Computed values

When an O_As substitution at an As dangling-bond site (one As, one Ga and one In back-bond) near the Al2O3/As-terminated In0.5Ga0.5As(001) interface (interface 2: In0.5Ga0.5As(001)/Al2O3, lower In0.5Ga0.5As face, As termination, 1.3 Å into In0.5Ga0.5As) is calculated with DFT-HSE06 (remark: one site in one model; shallow levels aren't counted; the defect moves or rebonds away from this site), the equilibrium charge state with EF = E_VBM of In0.5Ga0.5As is 0.00 e and the stable charge state at the CBM of In0.5Ga0.5As is -1 e.